Computed values

According to DFT-r2SCAN, beryllium oxide (BeO) (P63mc) (wurtzite structure, in tension along [10-10], other stresses relaxed) has a small-strain Young's modulus of 413 GPa.
At the DFT-r2SCAN level, iridium monosilicide (IrSi) (Pnma) (MnP-type structure, axes b < a < c, in tension along [010], other stresses relaxed) shows a small-strain Young's modulus of 97 GPa.
According to r²SCAN+rVV10, zirconium disulfide (ZrS2) (P-3m1) (1T polytype, in tension along [0001], other stresses relaxed) has a small-strain Young's modulus of 36 GPa.